orthorhombic PbCd₃Se₂TeS in Fmm2, #42 by hybrid DFT (HSE06) (remark: doubtful: the cell and its end members may not have kept one structure) → PbCd₃Se₂Te₂–PbCd₃Se₂S₂ mixing energy (Pmm2 endmembers as reference) -1.574 meV atom⁻¹